First-principles data

Within r2SCAN, Mn4LaSb12 [#204] is found to have a magnetic moment per atom of 0.00 Bohr magnetons per atom.

Rh3ScO6 [#12] was studied in r2SCAN, where its magnetic moment per atom equals 0.00 Bohr magnetons per atom.

Within r2SCAN+rVV10, PdCoSb2 [#164] is found to have a magnetic moment per atom of 0.00 Bohr magnetons per atom.

Within r2SCAN, GeVO4 [Cmmm] is found to have a magnetic moment per atom of 0.00 Bohr magnetons per atom.